monoclinic PtAg3 (C2/m, monoclinic), (010) face, d_slab = 8.5 Å by BEEF-vdW (remark: doubtful: it includes the strain energy of another functional's geometry) => surface energy 1.02 J/m2
orthorhombic Y2ZrCo2 (Immm, orthorhombic), (100) face, d_slab = 3.8 Å by HSE06 hybrid DFT (remark: doubtful: it includes the strain energy of another functional's geometry) => surface energy 1.22 J/m2
tetragonal ZrPbO4 (I41md, tetragonal), (110) face, d_slab = 9.8 Å by DFT (PBEsol) => surface energy 1.05 J/m2
tetragonal SrZnCl4 (I41/a, tetragonal), (001) face, d_slab = 3.6 Å by r2SCAN meta-GGA => surface energy 0.24 J/m2
AgCuAu2Sn2 (Cmme), (110) surface, 10.6 Å film by r²SCAN+SOC (remark: doubtful: it includes the strain energy of another functional's geometry) => surface energy 0.69 J/m2
tetragonal La4Sc (I4/mmm, tetragonal), (101) face, d_slab = 3.6 Å by HSE06 hybrid DFT (remark: doubtful: it includes the strain energy of another functional's geometry) => surface energy 1.00 J/m2
rhombohedral V4Cr (R-3m, rhombohedral), (10-11) face, d_slab = 6.9 Å by r²SCAN+rVV10 => surface energy 3.36 J/m2
tetragonal YAuCuSi2 (I-4m2, tetragonal), (100) face, d_slab = 6.1 Å by DFT (PBEsol) => surface energy 1.60 J/m2
tetragonal Sr2MgZnBi4 (I-4m2, tetragonal), (100) face, d_slab = 11.4 Å by HISS (remark: doubtful: it includes the strain energy of another functional's geometry) => surface energy 0.62 J/m2
orthorhombic Ca2SnTe3 (Immm, orthorhombic), (010) face, d_slab = 9.5 Å by DFT (PBEsol) => surface energy 0.34 J/m2
NbPdSi (Pnma), (010) surface, 5.6 Å film by PET-OMAD-S (machine-learned potential) => surface energy 2.46 J/m2
Ca2MgIn6 (P-3m1), (10-10) surface, 11.1 Å film by r2SCAN meta-GGA => surface energy 0.54 J/m2
tetragonal MgTi2Mo (P4/mmm, tetragonal), (110) face, d_slab = 6.8 Å by r2SCAN meta-GGA => surface energy 1.92 J/m2
orthorhombic Sc2Ga3AlN6 (Cmmm, orthorhombic), (010) face, d_slab = 19.2 Å by HSE06 hybrid DFT => surface energy 0.84 J/m2
orthorhombic Mn5Ga6 (Immm, orthorhombic), (001) face, d_slab = 5.9 Å by DFT (PBEsol) => surface energy 1.60 J/m2
monoclinic SrPt2InSb (P21/m, monoclinic), (100) face, d_slab = 9.4 Å by r2SCAN meta-GGA => surface energy 0.77 J/m2